Compound	Symmetry	System	Functional	Remark	Substitution energy [eV]
C14 TiZn2	P63/mmc	Ga_Zn center (12-fold site), 1 in 24	HSE06	-	-0.39
D024 TiPt3	P63/mmc	La substituting for Ti (site 2 of 2), 1 in 8	r2SCAN	-	0.94
HfRu3C	Pm-3m	Ta_Hf center, 1 in 8	r2SCAN+SOC	-	1.13
B2 VRu	-	Zn_V center, 1 in 16	PET-MAD-S 1.6 (machine-learned potential)	-	-0.67
BaYP2O8	P-3m1	Cl_O center (1-fold site), 1 in 24	HSE06	-	-1.62
W2MoAl	P42/mmc	Zn_Al center, 1 in 8	r2SCAN	-	1.00
Mg2YAu2	I4/mmm	Ga_Au center, 1 in 10	HSE06	-	0.48
LaRuSbO6	P312	Cr substituting for Ru, 1 in 6	PBEsol	-	-2.74
Al2C	P63/mmc	Hg_Al center, 1 in 36	PBEsol	-	2.09
wurtzite zinc monoselenide	-	Sn_Se center, 1 in 18	optB86b-vdW	doubtful: it includes the strain energy of another functional's geometry	3.56
Cu2HgGeSSe3	Cm	Pt substituting for Cu, 1 in 8	HSE06	doubtful: it includes the strain energy of another functional's geometry	1.73
D022 titanium trialuminide	I4/mmm	Ag_Ti center, 1 in 16	PBEsol	-	1.84